DFT results

A 2D slab of Ga<sub>2</sub>TeSe (uniaxial strain of -1% in the sheet plane, transverse to the shortest primitive vector) was studied in r²SCAN (remark: without LO-TO splitting), where its maximum zone-center phonon frequency (no LO-TO splitting) equals 293 cm^-1.

Measurements on SnO2 (P42/mnm) find a band gap of 3.62 eV (300 K). tetragonal rutile tin(IV) oxide was studied in WC, where its calculated E<sub>g</sub> equals 0.3 eV.

monoclinic Zr<sub>2</sub>Ta<sub>2</sub>WRe [No. 12] was studied in GGA-PBEsol, where its V/N equals 19 Å³/atom.

Within GGA-PBEsol, hexagonal SiSn [No. 186] is found to have a K<sub>0</sub> of 62 GPa.

tetragonal FePd<sub>3</sub> [No. 123] was studied in EAM (force field) (remark: not the ground state), where its V/N equals 14 Å³/atom.

monoclinic Ba<sub>2</sub>LaNbO<sub>6</sub> [No. 12] (uniaxial strain ε = +3% along [001]) was studied in GGA-PBE, where its strain energy per atom equals 6.639 meV per atom and its σ (uniaxial, tension positive) equals 4.409 GPa.

Within HSE06@PBE, monoclinic GeSi<sub>2</sub>O<sub>6</sub> [No. 5] (uniaxial strain ε = -1.2% along [001]) is found to have a calculated smallest valence-to-conduction band gap at the same k-point of 6.863 eV.

AlAsO4 [P3221] was studied in SevenNet-l3i5 (machine-learned potential), where its G<sub>VRH</sub> equals 24.14 GPa, its E<sub>Hill</sub> equals 57.38 GPa, its elastic tensor component C<sub>11</sub> equals 51.53 GPa, its elastic tensor component C<sub>12</sub> equals 14.52 GPa, its elastic tensor component C<sub>13</sub> equals 17.73 GPa and its elastic tensor component C<sub>33</sub> equals 79.60 GPa.

rhombohedral AlBN<sub>2</sub> [No. 160] (+2% (0001) biaxial strain) was studied in GGA-PBE (remark: doubtful), where its harmonic mean of the directional hole effective masses equals 0.658 m₀.

tetragonal CPb<sub>3</sub> [No. 115] (+3% (001) biaxial strain) was studied in GGA-PBE, where its V/N equals 30 Å³/atom.

Within PET-OMat-S (machine-learned potential), hexagonal Au<sub>2</sub>CuSn [No. 187] (remark: doubtful: it relaxed to a cell whose proportions differ from the given one's by over 8%; without LO-TO splitting) is found to have a maximum zone-center phonon frequency (no LO-TO splitting) of 143 cm^-1.

Within r²SCAN, CdSiCS [P3m1] (-1% uniaxial strain along [0001]) is found to have a harmonic mean of the directional hole effective masses of 0.502 m₀.